Computed values

| compound | symmetry | case | functional | result | experiment |
|---|---|---|---|---|---|
| NiBr₂ | R3̄m | 600 K | r2SCAN+U+rVV10 | lattice heat conductivity 3.2 W/mK; isotopically pure lattice thermal conductivity 3.3 W/mK; lattice thermal conductivity including grain-boundary scattering (100 nm grains) 2.8 W/mK; phonon thermal diffusivity D_ph 1.9 mm²/s; isochoric heat capacity per unit volume 1.73 MJ/(m³ K); anharmonic phonon linewidth as a percentage of phonon frequency (weighted by heat capacity) 3.5 | - |
| Ba2IrO5 | Pnma | at 600 K | r²SCAN | lattice heat conductivity 0.99 W/mK; isotopically pure lattice thermal conductivity 0.99 W/mK; lattice thermal conductivity including grain-boundary scattering (100 nm grains) 0.92 W/mK; phonon thermal diffusivity D_ph 0.38 mm²/s; isochoric heat capacity per unit volume 2.59 MJ/(m³ K); anharmonic phonon linewidth as a percentage of phonon frequency (weighted by heat capacity) 7.0 | - |
| CuBSe₂ | Pna2₁ | 600 K | r²SCAN | lattice thermal conductivity along the a axis 3.1 W/mK; LTC along the b-axis 3.0 W/mK; lattice thermal conductivity κ_l in the c direction 3.7 W/mK | - |
| TiCoRuAl | F-43m | at 300 K | r²SCAN | lattice heat conductivity 39 W/mK; isotopically pure lattice thermal conductivity 46 W/mK; lattice thermal conductivity including grain-boundary scattering (100 nm grains) 23 W/mK; phonon thermal diffusivity D_ph 14 mm²/s; isochoric heat capacity per unit volume 2.81 MJ/(m³ K); anharmonic phonon linewidth as a percentage of phonon frequency (weighted by heat capacity) 0.22 | - |
| tetragonal YOCl | P4/nmm | at 300 K | r²SCAN | lattice heat conductivity 5.3 W/mK; isotopically pure lattice thermal conductivity 5.4 W/mK; lattice thermal conductivity including grain-boundary scattering (100 nm grains) 4.4 W/mK; phonon thermal diffusivity D_ph 2.5 mm²/s; isochoric heat capacity per unit volume 2.10 MJ/(m³ K); anharmonic phonon linewidth as a percentage of phonon frequency (weighted by heat capacity) 2.5 | - |
| CaLa₂PdO₆ | P2₁/c | 600 K | r²SCAN | lattice thermal conductivity along the a axis 1.8 W/mK; LTC along the b-axis 1.7 W/mK; lattice thermal conductivity κ_l in the c direction 1.8 W/mK | - |
| cubic BaSnO3 | Pm-3m | at 300 K | r²SCAN | lattice heat conductivity 8.5 W/mK; isotopically pure lattice thermal conductivity 8.6 W/mK; lattice thermal conductivity including grain-boundary scattering (100 nm grains) 6.2 W/mK; phonon thermal diffusivity D_ph 3.5 mm²/s; isochoric heat capacity per unit volume 2.43 MJ/(m³ K); anharmonic phonon linewidth as a percentage of phonon frequency (weighted by heat capacity) 2.3 | thermal conductivity 9.7 W/(m K) (cubic, ceramic, 298 K, about 95% dense, laser flash) |